First-principles data

N2O on a hydroxylated hexagonal La2O3(0001) slab with 10.0 surface OH per nm², not dissociated, surface concentration 0.83E14 cm-2 by r²SCAN+rVV10 (remark: not checked against measurements; one of several forms of this termination; the surface is metastable, as it has a lower form) -> adsorption energy (negative if bound) -0.34 eV
W(NtBu)2(NMe2)2 adsorbed on Si0.5Ge0.5(100)-(2×1), with one Cl on each dimer atom, not dissociated, surface concentration 0.41E14 cm-2 by HSE06-D3//r²SCAN+rVV10 (remark: not checked against measurements; the gap nearly closes, so it's sensitive to the cell and method; one random arrangement of the alloy) -> adsorption energy (negative if bound) -0.67 eV
adsorbed MoOBr2 on silicon-terminated MoSi2(10-11) (hexagonal polymorph) by optB88-vdW//rev-vdW-DF2 (remark: the same calculation in rev-vdW-DF2 missed its lab check) -> adsorption energy (negative if bound) -4.45 eV, formation energy (against Mo(s), HBr(g), H2O(g) and H2(g)) -3.83 eV
(CH3)3CNH2 adsorbate on Mo(321) by RPBE//rev-vdW-DF2 (remark: the same calculation in rev-vdW-DF2 missed its lab check) -> adsorption energy (negative if bound) -0.61 eV, formation energy (against CH4(g), NH3(g) and H2(g)) 2.71 eV
NH3 adsorbed on bare tetragonal SrTiO3(001) with TiO2 termination, not dissociated, surface concentration 0.83E14 cm-2 by ωB97M-V//r²SCAN+rVV10 (remark: the real surface's reconstruction is left out) -> adsorption energy (negative if bound) -1.27 eV
acetylacetone (enol) adsorbed on fluorinated β-Ga2O3(010), with 2.9 terminal F and 8.7 bridging F per nm², coverage 0.73 per nm², intact by r²SCAN+rVV10 (remark: not checked against measurements; the surface is metastable, as it has a lower form) -> adsorption energy (negative if bound) -2.06 eV
Sr(C5Me5)2 adsorbed on α-cristobalite SiO2(101) with 4.9 single silanols per nm², not dissociated, surface concentration 0.61E14 cm-2 by r²SCAN+rVV10 (remark: this method missed its lab check; at best metastable, as a reacted form is lower in r2SCAN+rVV10) -> adsorption energy (negative if bound) -1.40 eV
SiMe3(NMe2) adsorbed on a free monolayer of WSe2, not dissociated, surface concentration 0.66E14 cm-2 by RPBE-D3//r²SCAN+rVV10 (remark: not checked against measurements) -> adsorption energy (negative if bound) -0.65 eV